First-principles data

We ran B3LYP-D4/C-PCM with no outer waters on [TeCl3(OH)(H2O)] (solvent: water) (spin singlet, distorted square-pyramidal coordination) and found that its minimum tellurium-to-chlorine bond distance is 2.436 Å, its longest Te–Cl bond length is 2.555 Å, its tellurium–hydroxide bond length is 1.958 Å and its distance between tellurium and the coordinated water oxygen is 2.478 Å.